Simulation summary

Within CCSD(T)//ωB97X-D3(BJ), the gas-phase ion-pair dissociation e⁻ + RhO3 → RhO2⁺ + O⁻ + e⁻ (remark: not checked against measurements) is found to have a thermochemical threshold E_th(0 K) of 11.63 eV.
Within r²SCAN, an O atom (bonded to 1 In, 1 Ga and 1 Zn; 3.08 Å from the defect) at an O vacancy (charge 0; the missing O was bonded to 2 In and 1 Zn; nearest metals In at 2.1 Å, In at 2.2 Å, Zn at 2.5 Å, Zn at 2.8 Å and Zn at 3.6 Å) in low-density non-crystalline InGaZnO4 (mass density 4.75 g/cm³) (remark: such values missed their lab check; a learned potential made the glass) is found to have a ¹⁷O C_Q of 5.57 MHz and a quadrupolar asymmetry of 0.27.
A substitutional sodium impurity at the gallium site (Na_Ga) in wurtzite GaN (charge +1, spin 3/2, about C3v symmetry, nucleus: N with 3 Ga at 1.94 to 1.96 Å and 1 Na at 2.23 Å, with the most spin, mean of 3 alike) was studied in HSE06, where its smallest-magnitude principal value of the ¹⁴N hyperfine tensor equals -3.41 MHz, its ¹⁴N HFC principal value A_ii (second largest in magnitude) equals -3.43 MHz, its largest-magnitude principal value of the ¹⁴N hyperfine tensor equals 31.8 MHz and its core-polarization contribution to the ¹⁴N isotropic hyperfine coupling constant equals -12.0 MHz.
cleavage of fluorine from surface-bound TaF4, with TaF3 and F both staying adsorbed, on TaSi2(10-12) terminated by silicon was studied in rev-vdW-DF2 (remark: this method missed its lab check; the barrier may be far too high, as the path may not begin at the reactant's lowest pose), where its forward barrier E_a,fwd, referenced to the adsorbed reactant equals 0.71 eV.
Interstitial osmium (Os_i) in diamond cubic Si (charge 0, spin 1, about Td symmetry, nucleus: Si with 4 Si at 2.35 to 2.36 Å, 4.51 Å from the atom with the most spin, mean of 12 alike) was studied in HSE06 (remark: the isotropic part lacks core polarization), where its eigenvalue of A(²⁹Si) closest to zero equals -10.9 MHz, its ²⁹Si principal hyperfine coupling constant (intermediate in magnitude) equals -11.2 MHz and its ²⁹Si HF tensor principal value A_ii (largest in magnitude) equals -13.7 MHz.
the reaction NH3* + Cl* → NH2* + HCl* on Al/Sc-terminated Al3Sc(111) was studied in RPBE//rev-vdW-DF2, where its transition-state energy relative to the separately adsorbed reactants equals 1.57 eV.
Within r²SCAN, a defect pair of a substitutional phosphorus impurity at the silicon site and a substitutional carbon impurity at the silicon site (P_Si–C_Si) in β-Si3N4 (charge -3, C1 symmetry, local vibrational mode: the 5th highest of 5 found about its light atoms, in a phonon gap) (remark: its lab check passed, but had no case like this; the defect has a further local mode, which wasn't calculated; further local modes may be missing; may lie within the host's longitudinal optical band) is found to have a mode frequency (harmonic) of 759 cm⁻¹ and a harmonic vibrational wavenumber after ¹²C → ¹³C isotopic substitution of the defect's C of 755 cm⁻¹.
atomic H adsorbed on α-cristobalite SiO2(101) with 4.9 F per nm² (surface coverage 0.61 /nm²) was studied in r2SCAN+rVV10, where its Q_Bader(adsorbate), net equals 0.01 e, its adsorption-induced vacuum level shift equals 0.00 eV and its size of the Hirshfeld-partitioned spin moment on the adsorbed species equals 0.89 Bohr magnetons.
Within one-shot HSE06 on r2SCAN+rVV10 orbitals and geometries, an unsupported 7-cation-layer HfO2 (100) slab cleaved from the monoclinic P21/c phase (zero adsorbate coverage) (remark: this method missed its lab check; the k-mesh can miss a band edge) is found to have a bulk-based ionization potential (IP) of the surface with higher E_vac of 8.66 eV and an ionisation energy from the bulk band edge (face with the lower vacuum level) of 8.43 eV.
Within r2SCAN + Landauer transport, the Mg impurity in a Σ3 [1-10](112) symmetric tilt boundary of FCC Cu (substitutional (Cu replaced), solute loading 6.39 atoms per nm²) (remark: this method missed its lab check on pure metals' clean boundaries; the solute changed the boundary's structure; may not be converged) is found to have a solute-induced increase in specific grain boundary resistance of 0.051 fΩ m², a specific resistance (resistance × area) of 0.156 fΩ m², an average electron reflection coefficient of 15.0 % and a Landauer–Büttiker conductance per unit area of 0.9588 ×10¹⁵ S/m².
zinc- and fluorine-doped TiO2 anatase (1 Zn in place of titanium and 2 F in place of oxygen in 8 formula units) (stress-free P-42m cell, most stable atomic arrangement found, axes from the ideal anatase unit cell (a ≤ b)) was studied in LDA (remark: not checked against measurements), where its lattice constant a equals 3.767 Å, its lattice constant b equals 3.767 Å, its unit-cell edge length c equals 9.473 Å and its formula-unit volume equals 33.60 Å3.
A substitutional rhenium impurity at the titanium site (Re_Ti) in anatase TiO2 was studied in r2SCAN with HSE06 band edges, where its max. stable charge state q equals 3 e and its lowest value of q among the stable charge states equals 0.00 e.